First-principles data

compound & space group & system & theory & remark & result \\
\hline
La2TaN3O & Immm & (100) surface, 9.9 Å film & LDA & doubtful: it includes the strain energy of another functional's geometry & surface energy σ 1.46 J/m2 \\
Sr2Au3Al & Pmm2 & - & HSE12s & - & theoretical energy gap 0.00 eV \\
Sr4Cu3AgZn2 & Cm & - & PBEsol & - & ΔE_f -0.12 eV atom⁻¹ \\
CaAs & P-62m & (10-10) surface, 4.5 Å film & r²SCAN & - & theoretical minimum direct band gap 0.408 eV \\
ZrPS & C2/m & point defect Br_S, 1 out of 10 & PBEsol & - & mean density of states in a window of roughly ±0.4 eV centred on E_F 0.160 states/eV per atom \\
lithium azide (LiN3) & C2/m & (010) surface, 6.6 Å film & PET-OMat-S (machine-learned potential) & - & surface energy σ 0.13 J/m2 \\
H4MnPO5F & P-1 & neutral H vacancy (site 4 of 4), 24-atom cell, from the pure elements & r²SCAN & doubtful: it includes the strain energy of another functional's geometry & formation energy 1.38 eV \\
WMoSi3C5 & R3m & point defect B_C (next to 1 Mo and 3 Si), 1 out of 20 & r²SCAN & doubtful: the average over energy may be far from the value at the Fermi level itself, and can even change the other way & mean density of states in a window of roughly ±0.4 eV centred on E_F 0.324 states/eV per atom \\
Pd6Ag2Ge & P-62m & point defect Ge_Ag^{0}, 27-atom cell, μ_i = μ_i(pure element) & r²SCAN & - & formation energy -1.20 eV \\
Y2SiSe(110) & I41/amd & film thickness 8.1 Å & HSE06 & - & theoretical energy gap 0.00 eV \\
CdGa2HfO6 & P-3m1 & (11-20) surface, 6.8 Å film & r2SCAN+D3(BJ)-ATM & - & surface energy σ 1.09 J/m2 \\
NbNi4P2 & P42/mnm & - & LDA & doubtful: it includes the strain energy of another functional's geometry & ΔE_f -0.73 eV atom⁻¹ \\
NbNi(110) & P4/mmm & film thickness 3.8 Å & HSE06 & - & mean density of states in a window of roughly ±0.2 eV centred on E_F 0.685 states/eV per atom \\
CdIn2O4 & I41/amd & Pt substituting for In, 1 in 8 & PBEsol & doubtful & total spin magnetic moment of the cell 0.220 Bohr magnetons; highest spin magnetic moment among all atomic sites 0.062 Bohr magnetons \\
Pb2SBr2 & Cmcm & 2D sheet, 1-layer & rev-vdW-DF2 & - & E_vac − E_CBM 3.64 eV \\
Ti4MoBi(010) & C2/m & film thickness 5.1 Å & r²SCAN & - & mean density of states in a window of roughly ±0.2 eV centred on E_F 1.073 states/eV per atom \\